First-principles data

HSE06 hybrid DFT predicts that Cu4CdZnSn2S8 in P-42m has a volume per atom of 20.9 A^3/atom.